Calculated properties

Pd4SiGe3 in Pm by PET-OMat-S (machine-learned potential) → cell volume per atom 16.2 A^3/atom
AlAg in P3m1, #156, with the lattice vectors of CoAl by DFT (PBE) → D(E) averaged from about 0.2 eV below to about 0.2 eV above EF 0.232 states/eV per atom, mean carrier speed at the Fermi energy 7.391 10⁵ m/s